Simulation summary

When Cs3KAu2AsP (space group Pm) is calculated with r2SCAN (remark: doubtful), the static εr is 13.2.
We ran r2SCAN on Br5Cs2ITi (space group I4mm) (under biaxial strain of +0.5% in the (110) plane) and found that its static εr is 7.4.
We ran r2SCAN on SrNiF6 (space group R-3m) (-4.5% biaxial strain in the (11-20) plane, other dimensions held) and found that its static εr is 7.2.
When InLiSSe (space group I212121) is calculated with r2SCAN, the static εr is 8.0.